First-principles data

We ran rev-vdW-DF2 on H2O adsorbed on Mo(110) with a precoverage of 1.8 CH2CHCHCH2 nm⁻² (supercell area of 1.12 nm²) (remark: the layer has a lower arrangement that the search missed) and found that its shortest adsorbate-to-substrate O–Mo bond distance is 2.35 Å and its longest O-H bond length in the adsorbate is 0.99 Å.